We ran PBE on Zr2PtNiSi4 (space group Pm) (+2% biaxial strain in the (001) plane) and found that its longest distance from Ni to its first shell of neighbours is 2.884 Å and its strain normal to the (001) plane is -2.047 %.

When orthorhombic NiGe (space group Pnma) ((010) in-plane biaxial strain of -1%) is calculated with PBE, the longest distance from Ni to its first shell of neighbours is 2.818 Å and the strain normal to the (010) plane is 1.281 %.

We ran PBE on Ni<sub>2</sub>GaAs (space group Pmn2<sub>1</sub>) and found that its longest distance from Ni to its first shell of neighbours is 2.943 Å.

When Fe4Co3Ni (space group Cmmm) (+0.75% uniaxial strain along [010]) is calculated with PBE, the longest distance from Ni to its first shell of neighbours is 2.868 Å and the mean transverse strain is -0.317 %.

We ran PBEsol on MnP-type NiSi (space group Pnma) (at 4.5 GPa) and found that its longest distance from Ni to its first shell of neighbours is 2.633 Å and its change in volume is -2.338 %.

When Fe<sub>2</sub>Pt<sub>3</sub>Ni<sub>3</sub> (space group Cmmm) (external pressure of 20 GPa) is calculated with PBE, the longest distance from Ni to its first shell of neighbours is 2.733 Å and the change in volume is -7.655 %.

When Ni<sub>3</sub>Ag<sub>3</sub>Sn<sub>2</sub> (space group Pmm2) is calculated with PBEsol, the longest distance from Ni to its first shell of neighbours is 3.023 Å.

We ran PBEsol on RuPd<sub>2</sub>NiSi<sub>4</sub> (space group Pm) (uniaxial strain ε = +2.4% along [100]) and found that its longest distance from Ni to its first shell of neighbours is 2.436 Å and its mean transverse strain is -0.928 %.

When orthorhombic TiNiSi ((001) in-plane biaxial strain of -2%) is calculated with PBE, the longest distance from Ni to its first shell of neighbours is 2.888 Å and the strain normal to the (001) plane is 1.433 %.

When Mn<sub>7</sub>FeNi<sub>8</sub> (space group Fmmm) (uniaxial strain ε = +0.5% along [100]) is calculated with PBE, the longest distance from Ni to its first shell of neighbours is 3.072 Å and the mean transverse strain is -0.233 %.

When Ni2InBi (space group Pmn21) (+1.2% uniaxial strain along [010]) is calculated with PBEsol, the longest distance from Ni to its first shell of neighbours is 2.914 Å and the mean transverse strain is -0.454 %.

When wolframite-type NiWO<sub>4</sub> ((001) in-plane biaxial strain of +1.5%) is calculated with r²SCAN, the longest distance from Ni to its first shell of neighbours is 2.101 Å and the strain normal to the (001) plane is -1.090 %.